Computed values

Task: estimate the r²SCAN on HSE06 geometries result for a nearest-neighbor Lu_Hf–F_O pair in monoclinic HfO2 (charge +1, spin 1/2, on the O site with 3 Hf at a mean 2.08 Å, about C1 symmetry, nucleus: O with 3 Hf at 2.04 to 2.16 Å, 2.83 Å from the atom with the most spin) (remark: in a test radical the isotropic part was over 25% off the all-electron value).
Answer: ¹⁷O isotropic hyperfine coupling constant -7.92 MHz and axial component of the ¹⁷O hyperfine tensor, (A∥ − A_iso)/2 -8.26 MHz